- Ga3AlN2P2 (P3m1, No. 156), S-for-N substitution (next to 3 Al and 1 Ga), 1 of 8 replaced: DFT (r2SCAN) (remark: doubtful: it includes the strain energy of another functional's geometry) substitution energy E_sub -0.36 eV